At the DFT-r2SCAN level, Sc5AuSb2 (space group Pbam) shows a number of 5p electrons per antimony atom in filled states of 4.0 and a normalized first moment of the occupied Sb 5p projected density of states about EF of -3.43 eV.
According to DFT-r2SCAN, Hf2GaGe3 (space group Amm2) has a number of 4s electrons per germanium atom in filled states of 1.3, a normalized first moment of the occupied Ge 4s projected density of states about EF of -8.88 eV, a number of 4p electrons per germanium atom in filled states of 2.7 and a normalized first moment of the occupied Ge 4p projected density of states about EF of -3.61 eV.